First-principles data

HSEsol predicts that Ir7In in Fm-3m (remark: without LO-TO splitting) has a highest Γ-point phonon frequency of 243 cm^-1.
HSE06+D3(BJ) gives Na2ThCl6 in P-31m a bulk modulus of 15 GPa.